Simulation summary

crystal, symmetry, method, remark, result
orthorhombic CuIn3Rh2, Cmmm, HISS, without LO-TO splitting, highest zone-center phonon frequency 198 cm-1
tetragonal AgMoRu, I4mm, LDA, -, volume 14.9 Å³/atom
tetragonal B2Ir2LaN, I4/mmm, r²SCAN, -, density of states within about 0.2 eV of the Fermi level 0.164 states/eV per atom
rhombohedral CdSSb4Tl4, R3m, PET-MAD-S 1.6 (machine-learned potential), -, volume 35.1 Å³/atom